TM run on C4CrMo2W (Pmm2, no. 25), Pmm2 site ordering, fraction of unlike pairs = 44% finished: calculated energy gap = 0.00 eV
r²SCAN+D3(BJ) run on C12H8AuN5O3 (C2, no. 5) finished: calculated energy gap = 1.53 eV
DFT-HSE06 run on Cs2F6FeRb (I4/m, no. 87), AFM, alternating (101) planes finished: calculated energy gap = 5.27 eV
rVV10 run on TiFe2Al (P4/mmm) finished: calculated energy gap = 0.00 eV
GW (G0W0@r²SCAN) run on GeO4Zr (P4/nbm, no. 125), +1% isotropic strain within the (001) plane finished: calculated energy gap = 5.38 eV
MN12-SX run on CeNiSi (P63/mmc, no. 194) finished: calculated energy gap = 0.00 eV
DFT (LDA) run on Al2IrMg4Pt (P-6m2, no. 187), +2% (0001) biaxial strain, out-of-plane dimension fixed finished: calculated energy gap = 0.00 eV
DFT-HSE06 run on CaCl2SSr (P2/m, no. 10) finished: calculated energy gap = 4.71 eV
DFT-HSE06 run on La2SSb2Sc4 (Cm, no. 8), in the unit cell of La2Sc4As2S finished: calculated energy gap = 0.00 eV
HSE12 run on CoCu2Sn4 (C2/m, no. 12) finished: calculated energy gap = 0.00 eV
DFT-PBEsol run on Sc3IrCuNiAl3 (P-62m), on the lattice of Y3IrCuNiAl3 finished: calculated energy gap = 0.00 eV
DFT-r2SCAN run on Br2I4NbTl2 (I4/mmm, no. 139) finished: calculated energy gap = 0.00 eV
SCAN+rVV10 run on CaHfNb2O8 (I-4m2, no. 119) finished: calculated energy gap = 3.88 eV
DD-PBE0 run on β-acetonitrile (C2H3N), at a pressure of 4 GPa finished: calculated energy gap = 9.32 eV
DFT-HSE06 run on MoPt3Si5 (P3m1, no. 156) finished: calculated energy gap = 0.00 eV
evGW0@r²SCAN run on CS2 (P42/mnm, no. 136), at a pressure of 4 GPa finished: calculated energy gap = 4.26 eV